Computed values

Calculations on CrRuTe3 in C2/m with r2SCAN+rVV10 yield a density of 7.73 g/cm^3, an energy above the lowest-energy combination of other phases of 106 meV/atom, a cohesive energy (E_coh) of 3.90 eV per atom and a N(EF) of 0.27 per eV per atom.